First-principles data

Calculations on Mg$_2$PbSiP$_4$ (space group I$\bar{4}$, no. 82) with r²SCAN yield a bulk modulus of 66 GPa.